Formula, System, Theory, Remark, Surface energy (mean of both faces) [J/m²], Energy relative to the bulk monoclinic (P21/c) phase [meV per cation], Magnitude of the difference between its faces' vacuum levels [eV]
free-standing (101) slab of monoclinic (P21/c) HfO2 with 8 cation layers, adsorbate-free, PBEsol on r2SCAN+rVV10 geometries, not checked against measurements, 1.76, 561.3, 0.01